Computed values

Zr32GeTe31 [Cm] / r2SCAN / K0 91 GPa
Cu12Ni5Sr2 [R-3m] / r2SCAN / K0 114 GPa
Sn7Ag24Fe [Imm2] / r2SCAN / K0 91 GPa
TaCuRb2Te4 [Fddd] / r2SCAN+rVV10 / K0 19 GPa
BeZn3O4 [I-42m] / r2SCAN / K0 164 GPa
Ni2Y4C5 [Pmm2] / r2SCAN / K0 139 GPa
CdGaSbTe [R3m] / PBEsol / K0 45 GPa
Ca4SrO5 [R-3m] / r2SCAN / K0 111 GPa
ZrPdAs [Pmmn] / r2SCAN / K0 156 GPa
In2CuAsS2 [I-4m2] / r2SCAN+rVV10 / K0 70 GPa
NaTaO2 [P63/mmc] / r2SCAN / K0 172 GPa
BiNi2Te [P-6m2] / PBEsol / K0 113 GPa
bismuth indate [Pna2_1] / r2SCAN+rVV10 / K0 111 GPa
Li2GeOS2 [Cmc2_1] / r2SCAN / K0 38 GPa
rock-salt niobium carbide [Fm-3m] / r2SCAN+rVV10 / K0 317 GPa [observed: bulk modulus = 300 GPa (ultrasonic)]
CdMg3Se4 [P-43m] / r2SCAN+rVV10 / K0 51 GPa
Ga2Pd13 [C2/m] / r2SCAN / K0 182 GPa
SnLa3Si [I4/mcm] / r2SCAN+rVV10 / K0 53 GPa
GaIrY [Pnma] / r2SCAN / K0 133 GPa
CuNiEr2 [Amm2] / r2SCAN / K0 82 GPa
tungsten digermanide [P6_222] / r2SCAN / K0 189 GPa
InSc2Se4 [C2/m] / r2SCAN / K0 43 GPa
AlBe2AgTe4 [I-4] / r2SCAN+rVV10 / K0 56 GPa
ZrIrSn [P-62m] / PBEsol / K0 176 GPa